Q: What does DFT-HSE06 give for the N_O defect in cubic yttrium sesquioxide (total spin moment of 2 μB in the +3 charge state and 1 μB in the +2 charge state) (remark: it has rearranged away from the named sites; one charge is never the lowest (negative U); such values missed their lab check)?
A: The ΔE_rel at q = +3, initial geometry q = +2 is 1.30 eV, the Huang–Rhys S of the final charge state +3 after a vertical transition at the geometry of charge state +2 is 30, the effective harmonic phonon energy of the q = +3 potential energy curve in the +3/+2 configuration coordinate diagram is 38 meV, the ΔE_rel at q = +2, initial geometry q = +3 is 1.32 eV, the Huang–Rhys S of the final charge state +2 after a vertical transition at the geometry of charge state +3 is 32 and the effective harmonic phonon energy of the q = +2 potential energy curve in the +3/+2 configuration coordinate diagram is 37 meV.

Q: What does harmonic transition-state theory on rev-vdW-DF2 give for the reaction Si3H8* → SiH3SiH2SiH2* + H* on Si-terminated CoSi2(111) precovered with 0.7 iPr-dad per nm² (1.49 nm² cell, iPr-dad: 1,4-diisopropyl-1,4-diazabutadiene) (remark: this method missed its lab check on clean surfaces' barriers; an adsorbed state may be short-lived)?
A: The log₁₀(k_−1/s⁻¹), reverse step, per site with θ = 1 for each reacting adsorbate, T = 300 °C is 0.7.

Task: estimate the PBE0-D3(BJ)//ωB97X-D3(BJ) result for gaseous Fe(CO)2(NO)2 (name: dicarbonyldinitrosyliron) (remark: not checked against measurements).
Answer: first vertical ionization energy 8.14 eV

Q: What does transition-state theory on r²SCAN+rVV10 give for the etch step (*Ge)2(*GeH)Ge(NH2) + H2O(g) → (*Ge)2Ge(NH2)(OH) + *GeH2 (H2O breaking the Ge-Ge dimer bond) on germanium (100) surface in the 2×1 reconstruction with one hydrogen atom at each end of every dimer (1.28 nm² surface cell) (remark: this method missed its lab check on barriers)?
A: The base-10 logarithm of the reaction rate in s⁻¹ per unoccupied site, starting from the gaseous reactant at 1 Torr and 25 °C is -11.8, the base-10 logarithm of the reaction rate in s⁻¹ per unoccupied site, starting from the gaseous reactant at 1 Torr and 250 °C is -5.5, the base-10 logarithm of the reaction rate in s⁻¹ per unoccupied site, starting from the gaseous reactant at 1 Torr and 600 °C is -2.0, the log10(k/s⁻¹) for barrier crossing from the adsorbed state at 25 °C is -8.4, the log10(k/s⁻¹) for barrier crossing from the adsorbed state at 250 °C is 0.6 and the log10(k/s⁻¹) for barrier crossing from the adsorbed state at 600 °C is 5.4.

Q: What does DFT-r2SCAN give for an O atom (bonded to 2 In and 1 Ga; 3.09 Å from the defect) at an O vacancy (charge +2; the missing O was bonded to 2 In and 2 Ga; nearest metals Ga at 2.4 Å, In at 2.5 Å, Ga at 2.6 Å, In at 2.9 Å and In at 3.6 Å) in amorphous indium gallium zinc oxide with an atomic ratio of In:Ga:Zn = 2:3:1 (remark: not checked against measurements; a learned potential made the glass; without the cell's charged background, about 0.2 eV higher per unit of positive charge; with the core hole its sign may differ)?
A: The initial-state ΔBE(O 1s) vs. the O mean in the defect-free film is -0.31 eV and the initial-state O 1s core-level shift (CLS) from the same atom's binding energy in the pristine structure is 0.25 eV.

Task: estimate the RPBE result for Si incorporated on an interfacial Ru lattice site in a commensurate RuAl(110)/Ti(0001) heterostructure (1.26 nm² of interface per solute atom, supercell with 10:18 surface cells, rotation angle 5.3°, in-plane strains in Ti of -2.2% and -4.2%) (remark: the same calculation in r2SCAN missed its lab check; an idealized interface, with no sites tried inside the Ti; the conductor would break within itself first).
Answer: Rice-Wang change in work of separation per solute atom, solute on the RuAl fracture surface (negative if embrittling) -1.29 eV

Task: estimate the r²SCAN+rVV10 result for perovskite SrHfO3 with 2 In for Hf and 1 O vacancy in 8 formula units (lowest arrangement found, stress-free, space group Pm, pseudocubic axes a ≤ b ≤ c) (remark: not checked against measurements).
Answer: a 4.077 Å, b lattice parameter 4.082 Å, c lattice parameter 4.090 Å, cell volume per formula unit 68.06 Å³, mean interoctahedral B–X–B bond angle 156.6 deg and maximum deviation of the cell angles from 90° 0.3 deg

Q: What does r²SCAN+rVV10 give for the etch step (*O)2SiF2 + FNO(g) → (*O)SiF3 + *ONO (FNO breaking the Si-O back bond; once the site has reacted with 1 HF) on a-SiO2 with 4.1 F atoms/nm² (attack on the 1.60 Å bond of the Si with pre-reaction bonds to F (1.56, 1.57 Å) and O (1.60, 1.60 Å), in a cell of 1.45 nm²) (remark: one edge is a state of the slab's back; one patch of a glass that a learned potential made; one site of one small amorphous model; the surface is metastable, as it has a lower form)?
A: The theoretical Eg of the thin slab before reaction, surface states included is 6.51 eV and the theoretical Eg of the thin slab with adsorbed products, surface states included is 3.36 eV.

Task: estimate the LAK on r²SCAN geometries result for an O atom (bonded to 2 In, 1 Ga and 1 Zn at 1.92 to 2.54 Å) in amorphous In-Ga-Zn oxide (In:Ga:Zn = 1:2:1) (defect-free, quenched sample 7) (remark: such values missed their lab check; a learned potential made the glass).
Answer: ¹⁷O quadrupole coupling constant (C_Q) -2.48 MHz

Q: What does LAK on r²SCAN geometries give for a Ga atom (bonded to 4 O; to 5 O without the defect; 2.40 Å from the defect) at an O vacancy (charge 0; the missing O was bonded to 3 In and 1 Ga; nearest metals In at 1.7 Å, In at 2.0 Å, In at 2.4 Å, Ga at 2.4 Å and Ga at 3.4 Å) in indium gallium oxide (amorphous, 1 In per 1 Ga) (remark: such values missed their lab check; a learned potential made the glass)?
A: The C_Q(⁷¹Ga) is 12.0 MHz.

Task: estimate the rev-vdW-DF2 result for the transition state for diffusion of N into the Mo/Si-terminated tetragonal MoSi2(110) surface (N adlayer at 9.3 atoms nm⁻², 5 per cell, its weakest-bound atom between the most stable site no deeper than 2.15 Å and the most stable site 2.15–4.3 Å deep, other adatoms left on the surface) (remark: the layer reconstructs the surface, and other reconstructions may be lower).
Answer: maximum host displacement Δr_max due to all N atoms in the cell 1.35 Å and host-lattice strain energy per cell due to all N atoms 4.22 eV

Task: estimate the DFT-r2SCAN result for Mg on Si's site next to interstitial C in 4H-SiC [P63mc] (4H polytype, charge +1, Cs symmetry, atom: the defect's C, with 3 C and 1 Mg as neighbours).
Answer: largest eigenvalue of the on-site force-constant matrix (all other atoms held fixed) 32.4 eV/Å², second-largest eigenvalue of the single-atom Hessian (all other atoms frozen) 18.5 eV/Å² and lowest eigenvalue of the single-atom Hessian (all other atoms frozen) 13.3 eV/Å²

Q: What does DD-PBE0 on r²SCAN geometries give for interstitial Al in amorphous La2Hf2O7 (+3 charge state, Fermi level at the middle of the gap, averaged over supercells using the most stable site in each) (remark: not checked against measurements; a learned potential made the glass)?
A: The solution energy relative to an isolated Al atom is -7.37 eV.

Q: What does DFT-r2SCAN give for an O atom (neighbours Ga at 1.84 Å (which has 4 O), Zn at 1.91 Å (4 O), Zn at 2.02 Å (4 O); 3.53 Å from the defect) at an O vacancy holding one H (charge -1; as H on metal; the missing O was bonded to 4 Zn; nearest metals Zn at 1.6 Å, Zn at 1.8 Å, Zn at 1.8 Å, Zn at 2.5 Å and Zn at 3.4 Å) in gallium zinc oxide (amorphous, 1 Ga per 5 Zn) (remark: such values missed their lab check; a learned potential made the glass; metals trap two of the electrons, and in HSE06 such forms are almost never as stable as charge +1)?
A: The ¹⁷O quadrupole coupling constant (C_Q) is -3.01 MHz and the quadrupolar asymmetry parameter ηQ is 0.82.

Q: What does DFT-r2SCAN give for O diffusion along the Σ11 (332)[1-10] symmetric tilt grain boundary in bcc Mo (remark: this method missed its lab check)?
A: The excess energy of O on a substitutional site over the most favorable O configuration there is 1.55 eV and the relative energy of interstitial O, referenced to the most stable O state there is 0.00 eV.

Q: What does r²SCAN+rVV10 with HSE06 band edges give for the Ag_Al defect in ordered AlSb0.5As0.5 [P-4m2] (ordered alloy) (remark: a charge may not be stable; such peaks were too low in GaN)?
A: The Eem (radiative h⁺ capture, initial charge -2) is 0.97 eV.